r²SCAN predicts that NaHgSb (P63mc) has a shear modulus of 21 GPa and a Young modulus of 53 GPa.
r²SCAN+U gives CaVO2 (I41/amd) a shear modulus of 91 GPa and a Young modulus of 227 GPa.
r²SCAN predicts that TiMo7 (Im-3m) has a shear modulus of 110 GPa and a Young modulus of 289 GPa.
r²SCAN gives the thorium aluminum carbide Th₃Al₂C₂ (I4/mmm, No. 139) a shear modulus of 65 GPa and a Young modulus of 161 GPa.
r²SCAN gives the hafnium nickel phosphide Hf₂NiP (P2₁/m, No. 11) a shear modulus of 104 GPa and a Young modulus of 260 GPa.
r²SCAN+rVV10 predicts that CuIn3P2Te2 (P-4m2) has a shear modulus of 27 GPa and a Young modulus of 70 GPa.
r²SCAN predicts that the barium zirconium nitride BaZrN₂ (P4/nmm, No. 129) has a shear modulus of 42 GPa and a Young modulus of 113 GPa.
r²SCAN+U gives BaFe₂O₁₄P₄ (P-1, No. 2) a shear modulus of 45 GPa and a Young modulus of 106 GPa.
r²SCAN+rVV10 gives BaHfO₈P₂ (C2/m, No. 12) a shear modulus of 39 GPa and a Young modulus of 98 GPa.
r²SCAN gives the lithium calcium iodide Li₂CaI₄ (P4₁22, No. 91) a shear modulus of 7 GPa and a Young modulus of 19 GPa.
r²SCAN predicts that the magnesium molybdenum sulfide MgMo₃S₄ (P-1, No. 2) has a shear modulus of 50 GPa and a Young modulus of 127 GPa.
r²SCAN gives Mn₆CoRu intermetallic (P4/mmm, No. 123) a shear modulus of 73 GPa and a Young modulus of 180 GPa.